Computed values

ZrCoGa2 (Cmcm, orthorhombic)
functional: GAM
electronic DOS in a window of about ±0.2 eV centered on the Fermi energy: 0.530 states/eV per atom

Pd4AuSn (110) (C2/m, monoclinic), 7.1 Å film
functional: hybrid DFT (HSE06)
remark: doubtful
electronic DOS in a window of about ±0.2 eV centered on the Fermi energy: 0.342 states/eV per atom

Pt3Te2 (10-11) (R32, rhombohedral), 14.1 Å film
functional: DFT (LDA)
electronic DOS in a window of about ±0.2 eV centered on the Fermi energy: 0.428 states/eV per atom

SrNiSi3 (I4mm), (100) surface, 6.2 Å film
functional: DFT (r2SCAN)
remark: doubtful
electronic DOS in a window of about ±0.2 eV centered on the Fermi energy: 0.541 states/eV per atom

PdF4 (Cmce), sheet, 1 layer
functional: r²SCAN+D3(BJ)-ATM
electronic DOS in a window of about ±0.2 eV centered on the Fermi energy: 0.478 states/eV per atom

Ag3SeF2 (010) (Immm, orthorhombic), 7.7 Å film
functional: DFT (r2SCAN)
electronic DOS in a window of about ±0.2 eV centered on the Fermi energy: 0.238 states/eV per atom

Sc3RuPt2 (P-3m1, trigonal)
functional: hybrid DFT (HSE06)
electronic DOS in a window of about ±0.2 eV centered on the Fermi energy: 0.503 states/eV per atom

Hf2STe3 (C2/m, monoclinic), atomically thin sheet, 1 layer
functional: DFT (LDA)
electronic DOS in a window of about ±0.2 eV centered on the Fermi energy: 0.210 states/eV per atom

Pd2NiAu3Sn6 (C2/m), (110) surface, 8.1 Å film
functional: DFT-PBEsol
electronic DOS in a window of about ±0.2 eV centered on the Fermi energy: 0.536 states/eV per atom

NiCu3Al3 (11-20) (R3m, rhombohedral), 5.4 Å film
functional: DFT-PBEsol
electronic DOS in a window of about ±0.2 eV centered on the Fermi energy: 0.478 states/eV per atom

UWC2 (001) (Pnma, orthorhombic), 5.5 Å film
functional: DFT (r2SCAN)
electronic DOS in a window of about ±0.2 eV centered on the Fermi energy: 0.986 states/eV per atom

LaZrPd2Sb2, slab model of the (11-20) surface, about 9 Å thick (on the ordered crystal's own axes), with Gd for the outermost La
functional: DFT (r2SCAN)
electronic DOS in a window of about ±0.2 eV centered on the Fermi energy: 0.348 states/eV per atom
spin polarization ratio near the Fermi energy: 65.13 %
maximum local spin moment: 7.244 Bohr magnetons

WPtAu (100) (P4/nmm, tetragonal), 6.9 Å film
functional: r²SCAN+SOC
electronic DOS in a window of about ±0.2 eV centered on the Fermi energy: 0.660 states/eV per atom

Cu3Au-type NbIr3 (311), 7.0 Å film
functional: DFT-PBEsol
electronic DOS in a window of about ±0.2 eV centered on the Fermi energy: 0.995 states/eV per atom

Ta4GaGeC2 (P-6m2), (11-20) surface, 6.3 Å film
functional: hybrid DFT (HSE06)
electronic DOS in a window of about ±0.2 eV centered on the Fermi energy: 0.333 states/eV per atom

HfZrW2C4 (C2/m, monoclinic)
functional: HSE12s
electronic DOS in a window of about ±0.2 eV centered on the Fermi energy: 0.234 states/eV per atom

Ba3LaO4 (010) (C2/m, monoclinic), 9.4 Å film
functional: vdW-DF-cx
electronic DOS in a window of about ±0.2 eV centered on the Fermi energy: 0.337 states/eV per atom

HfAu5 (100) (C2/m, monoclinic), 17.6 Å film
functional: BLYP
remark: doubtful
electronic DOS in a window of about ±0.2 eV centered on the Fermi energy: 0.418 states/eV per atom

Cu7GaSi2 (100) (I4/mmm, tetragonal), 7.9 Å film
functional: DFT-PBEsol
electronic DOS in a window of about ±0.2 eV centered on the Fermi energy: 0.349 states/eV per atom

Sc3Ru2Ni (P4/mmm), (110) surface, 4.5 Å film
functional: vdW-DF-cx
electronic DOS in a window of about ±0.2 eV centered on the Fermi energy: 0.791 states/eV per atom

FeNiSe4 (C2/m, monoclinic), atomically thin sheet, 1 layer
functional: rMS-RPBEl
electronic DOS in a window of about ±0.2 eV centered on the Fermi energy: 0.344 states/eV per atom
spin polarization ratio near the Fermi energy: -43.59 %
maximum local spin moment: 1.569 Bohr magnetons

Hf2ZnN, slab model of the (11-20) surface, about 10 Å thick (on the ordered crystal's own axes), with Cd for the outermost Zn
functional: DFT-PBEsol
electronic DOS in a window of about ±0.2 eV centered on the Fermi energy: 0.486 states/eV per atom

Ta2WTiC4, (100) film, about 9 Å thick, with V for the outermost Ti
functional: DFT (r2SCAN)
electronic DOS in a window of about ±0.2 eV centered on the Fermi energy: 0.414 states/eV per atom

FeCo2Pt (100) (I-4m2, tetragonal), 7.2 Å film
functional: DFT-PBEsol
electronic DOS in a window of about ±0.2 eV centered on the Fermi energy: 1.089 states/eV per atom
spin polarization ratio near the Fermi energy: -60.78 %
maximum local spin moment: 2.993 Bohr magnetons

NbIr2Cu, slab model of the (100) surface, about 8 Å thick ({110} on the underlying tetragonal axes), with Pd for the outermost Cu
functional: DFT-PBEsol
remark: doubtful
electronic DOS in a window of about ±0.2 eV centered on the Fermi energy: 0.768 states/eV per atom

TiHfNbC3 (I4mm, tetragonal)
functional: DFT-PBEsol
electronic DOS in a window of about ±0.2 eV centered on the Fermi energy: 0.263 states/eV per atom

Ti3Ga2N (001) (P4_132, cubic), 5.1 Å film
functional: r²SCAN+rVV10
electronic DOS in a window of about ±0.2 eV centered on the Fermi energy: 0.776 states/eV per atom

Y6In2C (111) (Fm-3m, cubic), 22.4 Å film
functional: HISS
electronic DOS in a window of about ±0.2 eV centered on the Fermi energy: 0.628 states/eV per atom

RuNiCu2 (11-20) (R3m, rhombohedral), 7.7 Å film
functional: HSE03
remark: doubtful: the cells may be in different spin or electronic states, so their differences needn't come from the stated change
electronic DOS in a window of about ±0.2 eV centered on the Fermi energy: 0.598 states/eV per atom

Ru2Ni3Al5 (Cmmm, orthorhombic)
functional: r²SCAN+rVV10
electronic DOS in a window of about ±0.2 eV centered on the Fermi energy: 0.448 states/eV per atom

CrRh2 (I4/mmm)
functional: MS-PBEl
electronic DOS in a window of about ±0.2 eV centered on the Fermi energy: 0.887 states/eV per atom
average electron speed at the Fermi level: 4.771 10⁵ m/s

YNiSn (P-62m), (10-10) surface, 12.5 Å film
functional: DFT (LDA)
electronic DOS in a window of about ±0.2 eV centered on the Fermi energy: 0.668 states/eV per atom